First-principles data

[HSE06 on r2SCAN geometries] InGaZnO4 in the amorphous phase, O atom (bonded to 1 In and 2 Ga; 3.82 Å from the defect) at interstitial H (charge +1; as a hydroxyl; nearest metals Ga at 2.4 Å, Ga at 2.7 Å, Zn at 2.7 Å, Ga at 2.8 Å and Ga at 3.2 Å) (remark: such values missed their lab check; a learned potential made the glass; includes a lasting rearrangement of the glass): ¹⁷O quadrupole coupling constant (C_Q) = 5.77 MHz